Calculated properties

MgPb4Zn2Te7 (Imm2) by vdW-DF2 (remark: doubtful: it includes the strain energy of another functional's geometry) → formation energy per atom -0.39 eV/atom
ZrTiVN3 (No. 156), biaxially strained by -3% in the (11-20) plane by r²SCAN → volume per atom 9.7 Å³/atom
Fe5Pt4Ni (No. 47), biaxially strained by +3.6% in the (001) plane by r²SCAN → volume per atom 14.1 Å³/atom
C2As2O6S2 (No. 15), pressurized to 6 GPa by HSE06+D3(BJ) → lowest zone-center optical phonon frequency (negative if imaginary) 34.82 cm-1
ordered In0.5Al0.5P0.5As0.5 (No. 156) by r²SCAN → cell length a 4.071 Å, unit-cell parameter c 6.747 Å, crystal density 4.248 g/cm³, mean nearest-neighbor separation 2.478 Å
Sr2AgAl (No. 11) by PET-OMat-S (machine-learned potential) (remark: doubtful: it relaxed to a cell whose proportions differ from the given one's by over 8%) → formation energy per atom -0.23 eV/atom
SnSi6C7 (No. 44) by HSE → theoretical min. direct gap 1.756 eV
La2Pd2AlInGa4 (Pmm2) by MACE-MPA-0 (machine-learned potential) → formation energy per atom -0.72 eV/atom